Compound  Symmetry  System  Functional  Computed bandgap energy [eV]
BaTiRhP2  I-4m2  (100) surface, 7.9 Å film  r2SCAN meta-GGA  0.0
CuMoTiHf(110) surface  P4mm, no. 99  6.9 Å thick layer  HSE06 hybrid DFT  0.0